{"formula": "rubidium sodium cobalt oxide (RbNa7Co2O6)", "sg": "C2/m, #12", "xc": "r2SCAN meta-GGA", "heat of formation [eV atom⁻¹]": -1.39}
{"formula": "K3MoO4F", "sg": "Pnma", "xc": "r2SCAN meta-GGA", "heat of formation [eV atom⁻¹]": -2.43}
{"formula": "C9H13NO3", "sg": "P21, #4", "xc": "r2SCAN+rVV10", "heat of formation [eV atom⁻¹]": -0.32}
{"formula": "K3Ac3PuSe8", "sg": "R-3m", "xc": "r2SCAN+rVV10", "heat of formation [eV atom⁻¹]": -1.96}
{"formula": "zirconium titanium tin oxide (Zr2TiSnO8)", "sg": "P2, #3", "xc": "r2SCAN meta-GGA", "heat of formation [eV atom⁻¹]": -3.12}
{"formula": "SrSn(SO4)2", "sg": "P-3, #147", "xc": "r2SCAN meta-GGA", "heat of formation [eV atom⁻¹]": -1.86}
{"formula": "yttrium magnesium selenide (Y2MgSe4)", "sg": "I-42d, #122", "xc": "r2SCAN meta-GGA", "heat of formation [eV atom⁻¹]": -1.94}
{"formula": "sodium silver zirconium telluride (NaAgZrTe3)", "sg": "P21/m, #11", "xc": "r2SCAN+rVV10", "heat of formation [eV atom⁻¹]": -0.86}